compound, case, functional, remark, result
cubic yttrium(III) oxide, "Ni hopping between interstitial positions, path: the lowest for long-range travel, charge +2", DFT-r2SCAN, the supercell may bias an open shell's anisotropy; not checked against measurements, slope of the migration barrier with tensile biaxial strain in the (001) plane (minimum over orientations) -53 meV/%; slope of the migration barrier with tensile biaxial strain in the (001) plane (maximum over orientations) -12 meV/%; slope of the migration barrier with tensile strain under uniaxial stress along [110] (minimum over orientations) -63 meV/%; slope of the migration barrier with tensile strain under uniaxial stress along [110] (maximum over orientations) 47 meV/%
anatase (titania), "Fe hopping between interstitial positions, path: the lowest for long-range travel, charge +3", DFT-PBEsol, the supercell may bias an open shell's anisotropy; not checked against measurements, slope of the migration barrier with tensile biaxial strain in the (001) plane 54 meV/%; slope of the migration barrier with tensile strain under uniaxial stress along [100] (minimum over orientations) -41 meV/%; slope of the migration barrier with tensile strain under uniaxial stress along [100] (maximum over orientations) 86 meV/%